DFT results

| compound | space group | case | functional | remark | surface formation energy [J m-2] | observed |
|---|---|---|---|---|---|---|
| MgGeN₂ | P3m1 | (112̄0)-oriented surface, 8.0 Å thin film | PBE+D3 | doubtful: it includes the strain energy of another functional's geometry | 1.5 | - |
| MnP-type NiSi | Pnma | (001) surface, 8.4 Å film | PET-OMat-S (machine-learned potential) | - | 1.8 | - |
| PtNiGeSi | P21/m | (010) surface, 3.5 Å film | r²SCAN | - | 1.1 | - |
| β-PtAl | - | (110)-oriented surface, 6.6 Å thin film | PBE | - | 1.0 | - |
| Mn₂Fe₃ | Fmmm | (001)-oriented surface, 9.9 Å thin film | r²SCAN | doubtful: it includes the strain energy of another functional's geometry | 2.7 | - |
| Pt | - | (001)-oriented surface, 6.0 Å thin film | EAM (force field) | - | 2.2 | Pt (Fm-3m): mean surface energy 2.28 J/m² (at the melting point) |
| Al₃PAs₂ | P3m1 | (112̄0)-oriented surface, 8.0 Å thin film | PET-OMat-S (machine-learned potential) | - | 0.7 | - |
| C14 SrMg₂ | P6₃/mmc | (101̄0)-oriented surface, 5.6 Å thin film | PET-MAD-S 1.6 (machine-learned potential) | - | 0.6 | - |
| TiNbAl₄ | Amm2 | (010)-oriented surface, 5.9 Å thin film | PBEsol | doubtful: it includes the strain energy of another functional's geometry | 2.1 | - |
| RuCoPtNi | P4mm | (110)-oriented surface, 3.7 Å thin film | PBEsol | - | 2.7 | - |
| Pb₄SnSe₅ | I4/mmm | (100)-oriented surface, 4.3 Å thin film | PET-OMAD-S (machine-learned potential) | - | 0.3 | - |
| In2PAs | P3m1 | (11-20) surface, 8.6 Å film | PBE | - | 0.4 | - |
| ZnSnSb₂ | R3m | (112̄0)-oriented surface, 8.9 Å thin film | PBEsol | - | 0.5 | - |
| GaAl₄Sb₅ | Imm2 | (100)-oriented surface, 6.5 Å thin film | PBEsol | - | 0.7 | - |
| HfZrN2 | P-6m2 | (11-20) surface, 4.8 Å film | PBE | - | 2.4 | - |
| PdNiGeSi | Pmn2₁ | (100)-oriented surface, 5.0 Å thin film | PBE | - | 1.2 | - |